the (101) Mo$_2$Si surface (I4/mcm, #140) was studied in DFT (r2SCAN), where its work function φ equals 4.28 eV.
Within DFT (r2SCAN), the (023) Fe$_{13}$Sn$_2$ surface (P-1, #2) is found to have a work function φ of 4.58 eV.
the (0001) Sr$_2$N surface (R-3m, #166) was studied in r2SCAN+rVV10, where its work function φ equals 3.39 eV.
Within DFT (r2SCAN), the (211) Nb$_3$Al$_2$ surface (P4/mbm, #127) is found to have a work function φ of 4.40 eV.
Within DFT (r2SCAN), the (11-3) Sm$_2$Dy$_3$Ge$_4$ surface (P2$_1$/c, #14) is found to have a work function φ of 3.33 eV.
Within DFT (r2SCAN), the (210) La$_3$MgN surface (Pm-3m, #221) is found to have a work function φ of 2.61 eV.
the (100) LaNi$_5$Ge$_2$ surface (Immm, #71) (spin polarization neglected) was studied in DFT (r2SCAN), where its work function φ equals 3.98 eV.
Within DFT (r2SCAN), the (110) Ti$_5$AlSb$_2$ surface (I4/mcm, #140) is found to have a work function φ of 4.13 eV.
the (221) Ni$_5$ZnAl$_2$ surface (Cmmm, #65) (spin polarization neglected) was studied in DFT (r2SCAN), where its work function φ equals 4.88 eV.
Within DFT (r2SCAN), the (20-1) surface of MoGeAs (C2/m) is found to have a work function φ of 4.74 eV.
the (10-13) PaPt$_2$Al surface (P6$_3$/mmc, #194) was studied in DFT (r2SCAN), where its work function φ equals 3.73 eV.
Within DFT (r2SCAN), the (11-1) surface of Pd5Si (C2/m) is found to have a work function φ of 4.67 eV.
The (11-22) surface of Zr5Pb3 (P63/mcm) was studied in DFT (r2SCAN), where its work function φ equals 3.79 eV.
Within DFT (r2SCAN), the (001) Sr$_2$CuMnO$_3$S surface (P4/nmm, #129) is found to have a work function φ of 2.94 eV.
Within DFT (r2SCAN), the (20-1) surface of Mg2PtSi2 (C2/m) is found to have a work function φ of 3.48 eV.
The (100) surface of La2Pd2Al (Immm) was studied in DFT (r2SCAN), where its work function φ equals 2.21 eV.